DFT results

[r²SCAN+D3(BJ)] Ga₆Te₂SSe₃, isolated sheet (remark: doubtful: the cell and its end members may not have kept one structure): mixing energy relative to isostructural Ga₂TeSe and Ga₂SSe sheets = -10.34 meV/atom